Formula & Space group & System & Method & Remark & ΔE$_f$ [eV] \\
\hline
NiAl$_8$ & I4/mmm, tetragonal & neutral point defect v$_\text{Al}$ (next to 10 Al and 2 Ni), 27-site supercell, μ_Ni at the Ni-rich limit & HSE06 & doubtful: it includes the strain energy of another functional's geometry & 0.48 \\
Pt$_5$CuP & P4/mmm, tetragonal & neutral point defect Cu$_\text{Pt}$ (11-fold site), 28-atom supercell, referenced to the pure elements & r2SCAN & - & -0.01 \\